Simulation summary

[r2SCAN] HfTiSiGeTe8, free-standing 2D crystal: mixing energy relative to isostructural HfTiGe2Te8 and HfTiSi2Te8 sheets = 0.903 meV/atom